Simulation summary

ScCo₆Al₅ [#65], (021) slab, top layer a half-occupied layer of Sc, then Co by r2SCAN → γ_surf 2.49 J m-2
CaCoN3 [C2/m], (11-1) surface, ending in N over N and CaCoN, from the bulk band edges by r2SCAN → EA 3.08 eV